An In atom (bonded to 4 O at 2.08 to 2.29 Å and 1 In at 3.00 Å; 2.0 Å from the defect's centre; 6.0 Å into the amorphous InGaZnO4 from the other interface) at an O vacancy (charge 0; 6.4 Å into the amorphous InGaZnO4 from the interface) in a stack of amorphous Al2O3 on amorphous InGaZnO4 was studied in PBEsol ΔSCF on HSE06 geometries (remark: atoms' shifts narrowly missed their lab check; one small model of the interface), where its In 3d chemical shift from the average binding energy in the bulk-like region of the amorphous InGaZnO₄ in the absence of the defect equals -0.25 eV, its initial-state contribution to the In 3d core-level shift relative to the mean line position inside defect-free amorphous InGaZnO₄ equals 0.34 eV and its core-hole screening part of the indium 3d XPS peak shift from the mean position inside the defect-free amorphous InGaZnO₄ layer equals -0.59 eV.
Within LAK ΔSCF on r²SCAN geometries, an In atom (with a share of the trapped electrons; neighbours O at 2.19, 2.19, 2.32 and 2.42 Å; nearest metal Ga at 2.59 Å; 1.88 Å from the defect) at an O vacancy (charge 0; the missing O was bonded to 2 In, 1 Ga and 1 Zn; nearest metals In at 1.9 Å, Ga at 2.2 Å, Zn at 2.4 Å, In at 2.8 Å and Ga at 3.5 Å) in amorphous InGaZnO_x (In/Ga/Zn molar ratio 2/3/1) (remark: not checked against measurements; a learned potential made the glass) is found to have an In 3d core-level shift (CLS) from the mean In binding energy in the pristine film of -0.19 eV.
Within r²SCAN ΔSCF, an In atom (with a share of the trapped electrons; neighbours O at 2.16, 2.23, 2.24, 2.25 and 2.52 Å; nearest metal Zn at 2.75 Å; 2.0 Å from the defect) at an O vacancy (charge 0; the missing O was bonded to 3 In and 1 Zn; nearest metals Zn at 1.7 Å, In at 2.0 Å, In at 2.2 Å, In at 2.8 Å and Zn at 3.0 Å) in amorphous InGaZnO_x (In/Ga/Zn molar ratio 5/1/3) (remark: not checked against measurements; a learned potential made the glass; it may ionize in a larger cell) is found to have an In 3d core-level shift (CLS) from the mean In binding energy in the pristine film of -0.57 eV.
An In atom (neighbours O at 2.10, 2.20, 2.25, 2.27 and 2.42 Å; H at 1.80 Å; nearest metal In at 3.02 Å; 1.8 Å from the defect) at interstitial H (charge -1; as H on metal; nearest metals In at 1.8 Å, In at 1.9 Å, Zn at 2.9 Å, In at 3.0 Å and In at 3.2 Å) in a-InZnO (In:Zn = 2:1) was studied in LAK ΔSCF on r²SCAN geometries (remark: not checked against measurements; a learned potential made the glass; usually not the lowest form at this charge; without the cell's charged background, about 0.2 eV higher per unit of positive charge), where its In 3d core-level shift (CLS) from the mean In binding energy in the pristine film equals 0.21 eV.
Within HSE06 ΔSCF on r²SCAN geometries, an In atom (neighbours O at 2.15, 2.17, 2.22 and 2.43 Å; H at 1.73 Å; nearest metal Ga at 3.17 Å; 1.73 Å from the defect) at an O vacancy holding two H (charge 0; as two H on metals; the missing O was bonded to 3 In and 1 Ga; nearest metals Ga at 1.8 Å, In at 2.3 Å, In at 2.4 Å, In at 2.5 Å and In at 3.6 Å) in amorphous In-Ga-Zn oxide (In:Ga:Zn = 10:1:1) (remark: not checked against measurements; a learned potential made the glass; includes a lasting rearrangement of the glass) is found to have an In 3d core-level shift (CLS) from the mean In binding energy in the pristine film of 0.38 eV.
Within HSE06 ΔSCF on r²SCAN geometries, an In atom (with a share of the trapped electrons; neighbours O at 2.06, 2.24, 2.24 and 2.38 Å; nearest metal In at 3.19 Å; 3.72 Å from the defect) at interstitial H (charge -1; as a hydroxyl; nearest metals In at 2.6 Å, In at 2.7 Å, In at 2.7 Å, In at 2.8 Å and In at 2.9 Å) in amorphous-phase In₂O₃ (remark: not checked against measurements; a learned potential made the glass; it may ionize in a larger cell; metals trap two of the electrons, and in HSE06 such forms are almost never as stable as charge +1; includes a lasting rearrangement of the glass; without the cell's charged background, about 0.2 eV higher per unit of positive charge) is found to have an In 3d core-level shift (CLS) from the mean In binding energy in the pristine film of -0.57 eV.
Within LAK ΔSCF on r²SCAN geometries, an In atom (neighbours O at 2.08, 2.10, 2.12, 2.16 and 2.17 Å; nearest metal Ga at 3.26 Å; 1.92 Å from the defect) at an O vacancy (charge +2; the missing O was bonded to 1 In and 2 Ga; nearest metals Ga at 1.8 Å, In at 1.9 Å, Ga at 2.9 Å, Ga at 3.2 Å and In at 3.7 Å) in a-InGaO (In:Ga = 1:1) (remark: not checked against measurements; a learned potential made the glass; without the cell's charged background, about 0.2 eV higher per unit of positive charge) is found to have an In 3d core-level shift (CLS) from the mean In binding energy in the pristine film of 0.07 eV.
Within r²SCAN ΔSCF, an In atom (with a share of the trapped electrons; neighbours O at 2.13, 2.20, 2.22 and 2.29 Å; nearest metal In at 2.85 Å; 2.49 Å from the defect) at interstitial H (charge -1; as a hydroxyl; nearest metals Zn at 2.5 Å, In at 2.5 Å, Zn at 2.6 Å, In at 2.7 Å and Zn at 2.7 Å) in a-InZnO (In:Zn = 1:3) (remark: not checked against measurements; a learned potential made the glass; it may ionize in a larger cell; metals trap two of the electrons, and in HSE06 such forms are almost never as stable as charge +1; without the cell's charged background, about 0.2 eV higher per unit of positive charge) is found to have an In 3d core-level shift (CLS) from the mean In binding energy in the pristine film of -0.43 eV.
An In atom (with a share of the trapped electrons; neighbours O at 2.14, 2.17, 2.21 and 2.22 Å; nearest metal Ga at 2.75 Å; 3.59 Å from the defect) at an O vacancy holding one H (charge -1; as H on metal; the missing O was bonded to 1 In and 2 Ga; nearest metals In at 1.9 Å, Ga at 2.0 Å, Ga at 2.8 Å, Ga at 3.5 Å and Ga at 3.6 Å) in a-InGaO (In:Ga = 1:5) was studied in r²SCAN ΔSCF (remark: not checked against measurements; a learned potential made the glass; it may ionize in a larger cell; metals trap two of the electrons, and in HSE06 such forms are almost never as stable as charge +1; without the cell's charged background, about 0.2 eV higher per unit of positive charge), where its In 3d core-level shift (CLS) from the mean In binding energy in the pristine film equals -1.06 eV.
Within r²SCAN ΔSCF, Bi on In's site in zinc-blende InP in F-43m (charge +2, atom: In with 4 P at 2.54 to 2.62 Å, 4.2 Å from the defect) (remark: such values missed their lab check, which had only other elements; one k-point can split like atoms by about 0.3 eV) is found to have a ΔEB(In 3d) relative to the perfect crystal of 0.53 eV, an initial-state In 3d binding-energy shift with respect to the pristine crystal of 0.55 eV and a final-state term of the In 3d CLS (referenced to the defect-free bulk) of -0.02 eV.
An In atom (neighbours O at 2.06, 2.13, 2.16 and 2.19 Å; H at 1.87 Å; nearest metal Ga at 3.14 Å; 1.87 Å from the defect) at interstitial H (charge -1; as H on metal; nearest metals In at 1.9 Å, In at 2.0 Å, Ga at 2.7 Å, In at 3.2 Å and In at 3.2 Å) in a-InGaO (In:Ga = 3:1) was studied in HSE06 ΔSCF on r²SCAN geometries (remark: not checked against measurements; a learned potential made the glass; usually not the lowest form at this charge; includes a lasting rearrangement of the glass; without the cell's charged background, about 0.2 eV higher per unit of positive charge), where its In 3d core-level shift (CLS) from the mean In binding energy in the pristine film equals 0.04 eV.
Within HSE06 ΔSCF on r²SCAN geometries, an In atom (neighbours O at 2.10, 2.11, 2.20 and 2.21 Å; H at 1.83 Å; nearest metal Zn at 3.18 Å; 1.83 Å from the defect) at two interstitial H from a split H2 (charge 0; as one H on metal and a hydroxyl; the metals nearest to either H are In at 1.8 Å, Zn at 2.3 Å, Zn at 2.4 Å, In at 2.8 Å and In at 2.8 Å) in a-InZnO (In:Zn = 5:1) (remark: not checked against measurements; a learned potential made the glass) is found to have an In 3d core-level shift (CLS) from the mean In binding energy in the pristine film of -0.40 eV.
An In atom (with a share of the trapped electrons; neighbours O at 2.23, 2.23 and 2.33 Å; nearest metal Zn at 2.84 Å; 2.91 Å from the defect) at interstitial H (charge -1; as a hydroxyl; nearest metals Ga at 2.3 Å, Ga at 2.4 Å, In at 2.8 Å, In at 2.8 Å and Zn at 2.9 Å) in amorphous InGaZnO_x (In/Ga/Zn molar ratio 1/1/2) was studied in LAK ΔSCF on r²SCAN geometries (remark: not checked against measurements; a learned potential made the glass; it may ionize in a larger cell; metals trap two of the electrons, and in HSE06 such forms are almost never as stable as charge +1; includes a lasting rearrangement of the glass; without the cell's charged background, about 0.2 eV higher per unit of positive charge), where its In 3d core-level shift (CLS) from the mean In binding energy in the pristine film equals -0.25 eV.
Within r²SCAN ΔSCF, an In atom (with a share of the trapped electrons; neighbours O at 2.08, 2.14, 2.31 and 2.39 Å; nearest metal Zn at 2.51 Å; 3.5 Å from the defect) at interstitial H (charge -1; as a hydroxyl; nearest metals Zn at 2.5 Å, In at 2.6 Å, In at 2.8 Å, Zn at 2.8 Å and In at 3.5 Å) in a-InZnO (In:Zn = 1:1) (remark: not checked against measurements; a learned potential made the glass; it may ionize in a larger cell; metals trap two of the electrons, and in HSE06 such forms are almost never as stable as charge +1; includes a lasting rearrangement of the glass; without the cell's charged background, about 0.2 eV higher per unit of positive charge) is found to have an In 3d core-level shift (CLS) from the mean In binding energy in the pristine film of -0.41 eV.
An In atom (with a share of the trapped electrons; neighbours O at 2.11, 2.13, 2.16 and 2.30 Å; nearest metal In at 2.77 Å; 2.87 Å from the defect) at interstitial H (charge -1; as a hydroxyl; nearest metals Ga at 2.4 Å, Ga at 2.4 Å, Ga at 2.5 Å, Ga at 2.7 Å and In at 2.9 Å) in amorphous In-Ga oxide (In:Ga = 1:2) was studied in r²SCAN ΔSCF (remark: not checked against measurements; a learned potential made the glass; metals trap two of the electrons, and in HSE06 such forms are almost never as stable as charge +1; includes a lasting rearrangement of the glass; without the cell's charged background, about 0.2 eV higher per unit of positive charge), where its In 3d core-level shift (CLS) from the mean In binding energy in the pristine film equals -0.27 eV.
Within r²SCAN ΔSCF, an In atom (with a share of the trapped electrons; neighbours O at 2.07, 2.16, 2.24 and 2.38 Å; nearest metal In at 2.90 Å; 3.94 Å from the defect) at interstitial H (charge -1; as a hydroxyl; nearest metals Zn at 2.3 Å, Zn at 2.4 Å, Zn at 2.5 Å, In at 2.9 Å and Zn at 2.9 Å) in amorphous InGaZnO_x (In/Ga/Zn molar ratio 5/1/6) (remark: not checked against measurements; a learned potential made the glass; it may ionize in a larger cell; metals trap two of the electrons, and in HSE06 such forms are almost never as stable as charge +1; includes a lasting rearrangement of the glass; without the cell's charged background, about 0.2 eV higher per unit of positive charge) is found to have an In 3d core-level shift (CLS) from the mean In binding energy in the pristine film of -0.74 eV.